formula, symmetry, functional, mean interatomic distance between magnesium and its 8 nearest neighbouring atoms [angstrom]
BaMgN12, No. 22, r²SCAN, 2.418